DFT results

| Formula | Space group | System | Theory | Remark | Result |
|---|---|---|---|---|---|
| CdBeZnHgTe4 | I-4, #82 | - | WC | - | V/N 29.3 Å3/atom |
| Hf3ZrN2 | P-3m1, #164 | - | DFT (LDA) | - | DOS near EF (about ±0.4 eV) 0.696 states/eV per atom |
| Ga4N2PAs | Pm | - | DFT (LDA) | - | DOS near EF (about ±0.4 eV) 0.093 states/eV per atom |
| LaB2C6 | P6/mmm | - | optPBE-vdW | - | DOS near EF (about ±0.4 eV) 0.223 states/eV per atom |
| (100)-oriented Ag2HgGeSe4 surface | I-42m, #121 | slab thickness = 5.9 Å | DFT-PBEsol | - | ionization potential (IP) 5.65 eV |
| AuCuSn2 | P-1 | Sb substituting for Sn (site 3 of 3), 1 in 12 | optPBE-vdW | doubtful: it includes the strain energy of another functional's geometry | ΔE_sub 0.14 eV |
| BaIr4Si4 | I4/m | (001) surface, 8.2 Å film | DFT (r2SCAN) | - | surface energy per unit area 1.65 J/m^2 |
| (11-20)-oriented Pb3CdS2Se2 surface | R-3m, #166 | slab thickness = 4.2 Å | HISS+SOC | - | theoretical direct band gap 2.604 eV |
| Co3Pt4Ni2 | C2/m, #12 | - | MACE-MPA-0 (machine-learned potential) | - | bulk modulus 233 GPa |
| (001)-oriented oP10-chromium tetraboride surface | - | slab thickness = 5.7 Å | r2SCAN+rVV10 | - | DOS near EF (about ±0.2 eV) 0.472 states/eV per atom |
| VSiO3 | - | (001) slab, slab thickness of about 10 Å, surface indexed in the ordered cell | HISS | not the ground state | max. atomic spin moment ms 2.321 Bohr magnetons |
| Zr5Ni4Al | P4/m | Nb substituting for Zr (4-fold site), 1 in 15 | hybrid DFT (HSE06) | - | ΔE_sub 0.70 eV |
| Ag2H2F5 | Immm, #71 | - | SevenNet-0 (machine-learned potential) | - | lowest zone-center optical phonon frequency (negative if imaginary) 24.18 cm⁻¹ |
| Te2As2S | R-3m, #166 | - | HSE06+D3 | doubtful | reciprocal of the direction-averaged inverse hole effective mass 0.300 m0 |
| (110)-oriented HfIr2Zn surface | Fm-3m, #225 | slab thickness = 11.0 Å | vdW-DF3-opt2 | - | WF 4.83 eV |
| BaLaNi2As2 | P-3m1, #164 | - | MACE-MPA-0 (machine-learned potential) | - | bulk modulus 69 GPa |